HSE06 run on SrAlGaB2O7 in R3, No. 146 (remark: doubtful: it includes the strain energy of another functional's geometry) finished: enthalpy of mixing ΔH_mix from the R32 end members SrGa2B2O7 and SrAl2B2O7 = -1.405 meV atom⁻¹
PBEsol+U run on Ba3ZnO4 in Cmmm finished: average volume per atom = 18.7 Å³/atom
r2SCAN run on epsilon-Mn4N, +0.5% uniaxial strain along [001] finished: calculated band gap = 0.00 eV
PBEsol run on KAgZnS2 in P2/c (remark: doubtful: it relaxed to a cell whose proportions differ from the given one's by over 8%) finished: isotropic aggregate V_S = 1.161 km s⁻¹, Debye temperature Θ_D from the average sound velocity = 136.4 K